## BaAg$_2$VS$_4$ in I222, no. 23
DFT-r2SCAN results
theoretical band gap E$_g$: 0.00 eV

## ZnWF$_6$ in R-3, no. 148, neutral Zn vacancy, 32 atoms per supercell, pure elements as reference
DFT-PBEsol results
formation enthalpy: -1.78 eV

## Sr$_8$MgIn$_2$ in Immm, no. 71, (010) surface plane, film 9.6 angstroms in thickness
optB88-vdW results
remark: doubtful: it includes the strain energy of another functional's geometry
E$_{surf}$: 0.50 J m⁻²

## CdBe$_2$SeS$_2$ in Cc, no. 9
DFT-r2SCAN results
remark: doubtful
reciprocal of the direction-averaged inverse hole effective mass: 0.967 m_0

## Sr$_2$PdCu$_3$Sn$_4$ in C222, no. 21, La atom occupying a Sr lattice site, substitution level 1/6
DFT-r2SCAN results
substitutional energy: -0.68 eV

## HfV$_3$C$_4$ in R-3m, no. 166, (11-20) surface plane, film 7.5 angstroms in thickness
vdW-DF3-opt1 results
remark: doubtful: it includes the strain energy of another functional's geometry
E$_{surf}$: 3.34 J m⁻²

## TiNb$_3$Si$_2$ in Fmm2, no. 42
PET-OMat-S (machine-learned potential) results
Hill-averaged shear modulus G$_H$: 89.36 GPa
Young's modulus (Voigt–Reuss–Hill average): 228.2 GPa
frequency of the highest optical mode at Γ in the computed cell: 403.7 cm⁻¹
excess enthalpy over a mechanical mixture of I4/mcm Ti$_2$Si and I4/mcm Nb$_2$Si: 1.495 meV atom⁻¹
ν$_H$: 0.277
polycrystalline longitudinal elastic wave velocity v$_l$: 6.677 km s⁻¹

## HfZrCr$_4$ in F-43m, no. 216, neutral Hf vacancy, cell size N$_{atoms}$ = 24
DFT (LDA) results
DOS within ~0.4 eV of E$_F$: 1.148 states/eV per atom

## ZrNb$_2$C$_3$ in Immm, no. 71, neutral N interstitial defect, cell size N$_{atoms}$ = 30
SCAN+rVV10 results
DOS within ~0.4 eV of E$_F$: 0.296 states/eV per atom

## Cd2Hg2STe3 in Pmm2, Se substituting for Te (site 1 of 3), 1 in 12
PET-OMat-S (machine-learned potential) results
substitutional energy: -0.19 eV

## Sr$_2$ZnO$_3$ in C2/c, no. 15, (001) surface plane, film 17.7 angstroms in thickness
r2SCAN+D3(BJ)-ATM results
ionisation energy: 4.61 eV

## Ga$_2$Al$_3$P$_5$ in C2, no. 5, (100) surface plane, film 17.3 angstroms in thickness
DFT-r2SCAN results
electron affinity χ: 4.53 eV

## AgIn$_5$ in I4/mcm, no. 140, Sn atom occupying an In lattice site (9-fold site), substitution level 1/20
DFT (LDA) results
remark: doubtful: it includes the strain energy of another functional's geometry
substitutional energy: 0.10 eV

## Ta$_3$W$_2$Mo$_2$ in P-1, no. 2
PET-MAD-S 1.6 (machine-learned potential) results
lowest zone-centre optic mode frequency (negative when imaginary): 103.4 cm⁻¹

## BiMoN3 in C2/c
DSH results
lowest photon energy hν with α ≥ 10 μm⁻¹: 2.163 eV
reflectance at 589 nm: 33.49 %
589 nm refractive index: 3.703
extinction coefficient κ (λ = 589 nm): 0.392
193 nm refractive index: 2.112
extinction coefficient κ (λ = 193 nm): 1.848

## Ga$_3$AlN$_3$As in Cm, no. 8, Cd atom occupying an Al lattice site (site 1 of 2), substitution level 1/4
DFT-PBEsol results
remark: doubtful: it relaxed to a cell whose proportions differ from the given one's by over 8%
substitutional energy: 2.39 eV

## Ga$_8$P$_6$AsSb in Amm2, no. 38, neutral Ga vacancy (next to 3 P and 1 Sb), 32 atoms per supercell, pure elements as reference
PET-OMat-S (machine-learned potential) results
formation enthalpy: 2.71 eV

## Cs$_3$RbNa$_2$As$_2$ in P3m1, no. 156
DFT-PBEsol results
theoretical band gap E$_g$: 0.30 eV

## K2OsBr6 in I4/m
r2SCAN+D3(BJ) results
DOS within ~0.4 eV of E$_F$: 0.341 states/eV per atom
spin polarization around the Fermi energy: -98.92 %
largest on-site spin moment: 1.370 Bohr magnetons

## PtAgCu$_2$ in P4/mmm, no. 123, (110) surface plane, film 5.9 angstroms in thickness
HISS results
remark: doubtful: it includes the strain energy of another functional's geometry
E$_{surf}$: 1.47 J m⁻²

## Sc4TeSe3 in Pmmm, neutral Sc vacancy (site 1 of 3), 32-atom cell
r2SCAN+SOC results
DOS within ~0.4 eV of E$_F$: 0.589 states/eV per atom

## La$_8$PtAs$_3$Te$_4$ in R-3m, no. 166, neutral Te interstitial, cell size N$_{atoms}$ = 32
HISS results
DOS within ~0.4 eV of E$_F$: 0.406 states/eV per atom

## LuAgTe$_2$ in P-42$_1$m, no. 113, (101) surface plane, film 7.7 angstroms in thickness
DFT-r2SCAN results
E$_{surf}$: 0.46 J m⁻²

## Hf$_2$Ni$_4$ZnIn in P-3m1, no. 164, (10-10) surface plane, film 10.8 angstroms in thickness
optPBE-vdW results
DOS within ~0.2 eV of E$_F$: 0.574 states/eV per atom

## IrAl$_3$ in Cmcm, no. 63, (001) surface plane, film 12.7 angstroms in thickness
PET-MAD-S 1.6 (machine-learned potential) results
E$_{surf}$: 2.00 J m⁻²

## BaMg$_2$AgZn in I4mm, no. 107, (100) surface plane, film 9.1 angstroms in thickness
optB86b-vdW results
remark: doubtful: it includes the strain energy of another functional's geometry
E$_{surf}$: 0.75 J m⁻²

## Y$_3$Pd$_2$Zn in P-3m1, no. 164, (10-10) surface plane, film 12.8 angstroms in thickness
HISS results
remark: doubtful: it includes the strain energy of another functional's geometry
E$_{surf}$: 1.16 J m⁻²

## Co11Si5 in Pm-3m
DFT (LDA) results
theoretical band gap E$_g$: 0.00 eV

## Pd$_2$CuAl$_3$ in P-3m1, no. 164
DFT (LDA) results
theoretical band gap E$_g$: 0.00 eV

## LuAlSi in Cmcm, no. 63
DFT-HSE06 results
DOS within ~0.2 eV of E$_F$: 0.227 states/eV per atom

## Hg$_2$Zn$_4$SSe$_5$ in Cm, no. 8
PET-OMAD-S (machine-learned potential) results
volume per atom: 23.8 Å^3/atom

## V4WRu, (110) film, about 8 Å thick
HSE12 results
DOS within ~0.2 eV of E$_F$: 0.536 states/eV per atom